DFT results

hydroxylated α-cristobalite SiO2(101) (single silanols, 4.9 OH/nm²), reaction O-AlMeCl* + H2 → O-AlHCl* + CH4 (co-reactant's ligand exchange; following O-H* + AlMe2Cl → O-AlMeCl* + CH4; the grafted Al is bonded to one O and one OH of the surface), 1.63 nm² surface cell by r2SCAN+rVV10 => d(Al–H) of the new bond in the product 1.57 Å